Crystal; Symmetry; System; Theory; Result
(11-20) Sr3Ru(CN)3 surface; P6_3/m, #176; outermost layer N, subsurface Sr (out of SrC), N, C (out of SrC), Sr and C; r2SCAN meta-GGA; outer atoms move out from slab middle (N) -0.05 Å
(10-10) D019 WIr3 surface; -; outermost layer 2 Ir, subsurface WIr; r2SCAN meta-GGA; outer atoms move out from slab middle (Ir) -0.12 Å
(20-1) BaGaN surface; C2/m, #12; outermost layer Ba, subsurface Ga; r2SCAN meta-GGA; outer atoms move out from slab middle (Ba) -0.08 Å
(001) Y2FeCoSi2 surface; P-4m2, #115; outermost layer Y, subsurface Si; r2SCAN meta-GGA; outer atoms move out from slab middle (Y) -0.08 Å
NaNb3O8; Ibam; (011) surface, ending in O over O; r2SCAN meta-GGA; outer atoms move out from slab middle (O) 0.18 Å
(110) VNiP surface; Pnma, #62; outermost layer P, subsurface Ni; r2SCAN meta-GGA; outer atoms move out from slab middle (P) -0.06 Å
(10-10) C14 ErMg2 surface; -; outermost layer Er2Mg, subsurface 2 Mg; r2SCAN meta-GGA; "outer atoms move out from slab middle (Er) -0.25 Å; outer atoms move out from slab middle (Mg) 0.12 Å"
(10-13) Ni2Si3 surface; P6_3/mmc, #194; outermost layer Ni, subsurface NiSi; r2SCAN meta-GGA; outer atoms move out from slab middle (Ni) -2.11 Å